r2SCAN molecular dynamics predicts that the recoil ejection of Mo from the surface of monolayer of MoS₂ with S replaced by O at 8.6 per nm² (outward normal kick, Mo site with 3 Mo-S and 3 Mo-O bonds to the surface, 1.63 Å down from the uppermost atom, 1.40 nm² surface cell at 0 K) (remark: not checked against measurements; it probably has to squeeze past another atom) has a recoil ejection threshold for Mo leaving as MoO of 15.5 eV. r2SCAN molecular dynamics gives the recoil ejection of F from the surface of fluorinated bixbyite In₂O₃(111) with 3.4 bridging F per nm² (outermost F atom with 2 F-In bonds to the surface, recoil along the outward surface normal, 1.78 nm² cell, 0 K) (remark: not checked against measurements; the fragment may still share charge with the slab where its flight was stopped) a recoil energy threshold of 5.11 eV and an E_th(recoil)/E_removal(frozen atoms) of 0.98.